Simulation summary

According to r²SCAN, post-perovskite CaO3Sn has an elastic Debye temperature of 540.1 K. According to PET-OMat-S (machine-learned potential), orthorhombic BGaIn4P6 (#21) has an elastic Debye temperature of 351.5 K. At the GGA-PBEsol level, hexagonal Se2TlY (#194) shows an elastic Debye temperature of 207.4 K. According to GGA-PBEsol, Ca2AuPd (P4/mmm) has an elastic Debye temperature of 227.8 K. According to GGA-PBEsol, LiInSi2O6 (C222) has an elastic Debye temperature of 367.6 K. According to SOGGA, orthorhombic FeGa2 (#70) has an elastic Debye temperature of 445.9 K. According to GGA-PBEsol, rhombohedral CaGaNi2 (#166) has an elastic Debye temperature of 319.4 K. According to GGA-PBEsol, orthorhombic Br2LiRb (#71) has an elastic Debye temperature of 135.8 K. At the GGA-PBEsol level, rhombohedral Ag2AlSr (#160) shows an elastic Debye temperature of 184.9 K. At the GGA-PBEsol level, rhombohedral NO3Y3 (#166) shows an elastic Debye temperature of 426.9 K. At the GGA-PBEsol level, orthorhombic AlBiInP (#26) shows an elastic Debye temperature of 219.0 K. According to GGA-PBEsol, Ba2HgTe2F2 (P-4m2) has an elastic Debye temperature of 189.3 K. According to GGA-PBEsol, tetragonal AgCuY2 (#123) has an elastic Debye temperature of 258.4 K. At the GGA-PBEsol level, rhombohedral Cd4Mg2Se7Zn (#160) shows an elastic Debye temperature of 202.5 K. According to GGA-PBEsol, orthorhombic Cu2Mo2RhRu3 (#38) has an elastic Debye temperature of 460.3 K. At the HSE level, Nb2Pt3 (Immm) shows an elastic Debye temperature of 354.6 K. According to GGA-PBEsol, MgCd4Se5 (I-4m2) has an elastic Debye temperature of 189.7 K. According to MACE-MPA-0 (machine-learned potential), orthorhombic BaO4Pb2Sr (#65) has an elastic Debye temperature of 274.2 K. At the GGA-PBEsol level, monoclinic Br2CoF2K2 (#12) shows an elastic Debye temperature of 217.5 K. At the HSE level, tetragonal AgCuHf2 (#99) shows an elastic Debye temperature of 275.2 K. According to GGA-PBEsol, tetragonal GaInNa2Te4 (#82) has an elastic Debye temperature of 113.5 K. At the GFN1-xTB (tight binding) level, monoclinic AlAs3GaIn (#8) shows an elastic Debye temperature of 228.3 K. According to GGA-PBEsol, rhombohedral HgP2Rb4 (#166) has an elastic Debye temperature of 141.3 K. According to LDA, monoclinic Ag4CuPt (#12) has an elastic Debye temperature of 252.0 K. According to GGA-PBEsol, tetragonal AlScZr (#107) has an elastic Debye temperature of 392.4 K. According to GGA-PBEsol, ScInAl2N4 (P2/m) has an elastic Debye temperature of 790.3 K. According to MACE-MPA-0 (machine-learned potential), orthorhombic N2OTi2 (#36) has an elastic Debye temperature of 398.3 K. According to SG4, tetragonal CsKSe (#131) has an elastic Debye temperature of 120.9 K. According to GGA-PBEsol, tetragonal GaGeNaO4 (#82) has an elastic Debye temperature of 334.9 K. According to GGA-PBEsol, monoclinic Cu2S3Ti (#12) has an elastic Debye temperature of 339.5 K. According to GGA-PBEsol, monoclinic NbO4Sc (#12) has an elastic Debye temperature of 497.9 K. According to GGA-PBEsol, rhombohedral AuCs4P2Rb (#166) has an elastic Debye temperature of 118.4 K.